When In4AlPAs4 (space group Cm) (-2% biaxial strain in the (010) plane) is calculated with DFT (PBEsol), the strain energy is 7.910 meV/atom and the ⟨σ∥⟩ (tension positive) is -2.394 GPa.